Computed values

formula  space group  theory  result
Zn4TeSe2S  I-42m, #121  DFT-r2SCAN  bulk over shear modulus 2.11; longitudinal sound speed 4.47 km/s; transverse sound speed 2.41 km/s; mean sound speed 2.69 km/s; Debye temperature 281 K; minimum lattice thermal conductivity 0.63 W/(m K)
CoLaGe2  Cmmm, #65  DFT-r2SCAN  nearest neighbours (Co–Ge) 2.35 Å; nearest neighbours (La–Ge) 3.21 Å
CrAlIn2S6  C2/c, #15  DFT-r2SCAN  nearest neighbours (Al–S) 2.39 Å; nearest neighbours (Cr–S) 2.40 Å; nearest neighbours (In–S) 2.43 Å
HfFeTl2O6  R3, #146  r²SCAN+U  volume 13 Å³ per atom